First-principles data

r2SCAN+D3(BJ) predicts that trigonal Al3GaS4F4 (space group P3m1) has an elastic tensor component C13 of 16.53 GPa, an elastic tensor component C33 of 34.16 GPa, an elastic tensor component C44 of 11.49 GPa and a Poisson's ratio (Voigt–Reuss–Hill average) of 0.263. PBEsol gives tetragonal Y2Mn3RuSi4 (space group P-4m2) an elastic tensor component C13 of 100.5 GPa, an elastic tensor component C33 of 246.2 GPa, an elastic tensor component C44 of 97.39 GPa, a largest local magnetic moment (spin contribution) of 2.364 μB, a Poisson's ratio (Voigt–Reuss–Hill average) of 0.270 and an isotropic aggregate V_P of 6.573 km s⁻¹. WC predicts that hexagonal NbRuGe (space group P-6m2) has an elastic tensor component C13 of 101.0 GPa, an elastic tensor component C33 of 381.7 GPa, an elastic tensor component C44 of 66.76 GPa, a Poisson's ratio (Voigt–Reuss–Hill average) of 0.322, an isotropic aggregate V_P of 5.977 km s⁻¹ and a transverse elastic wave velocity in the polycrystal of 3.060 km s⁻¹. PBEsol predicts that MoMnGaC (space group P-3m1) has an elastic tensor component C13 of 164.4 GPa, an elastic tensor component C33 of 316.1 GPa, an elastic tensor component C44 of 123.2 GPa, a largest local magnetic moment (spin contribution) of 2.010 μB, a Poisson's ratio (Voigt–Reuss–Hill average) of 0.274 and an isotropic aggregate V_P of 6.322 km s⁻¹. HSE06 gives rhombohedral SrScS2 (space group R-3m) (on the lattice of CaScS2) an elastic tensor component C13 of 84.24 GPa, an elastic tensor component C33 of 171.1 GPa, an elastic tensor component C44 of 91.51 GPa, a Poisson's ratio (Voigt–Reuss–Hill average) of 0.263, an isotropic aggregate V_P of 6.783 km s⁻¹ and a transverse elastic wave velocity in the polycrystal of 3.849 km s⁻¹. WC gives trigonal InAl2 (space group P-3m1) an elastic tensor component C13 of 40.59 GPa, an elastic tensor component C33 of 78.58 GPa, an elastic tensor component C44 of 1.91 GPa and a Poisson's ratio (Voigt–Reuss–Hill average) of 0.443. r2SCAN predicts that Ag3Mn3VTe8 (space group R-3m) has an elastic tensor component C13 of 41.14 GPa, an elastic tensor component C33 of 65.64 GPa, an elastic tensor component C44 of 19.28 GPa, a largest local magnetic moment (spin contribution) of 4.195 μB, a Poisson's ratio (Voigt–Reuss–Hill average) of 0.345 and an isotropic aggregate V_P of 3.270 km s⁻¹. r2SCAN predicts that hexagonal SrCuBi (space group P-6m2) has an elastic tensor component C13 of 15.36 GPa, an elastic tensor component C33 of 76.32 GPa, an elastic tensor component C44 of 20.77 GPa, a Poisson's ratio (Voigt–Reuss–Hill average) of 0.247, an isotropic aggregate V_P of 3.450 km s⁻¹ and a transverse elastic wave velocity in the polycrystal of 2.000 km s⁻¹.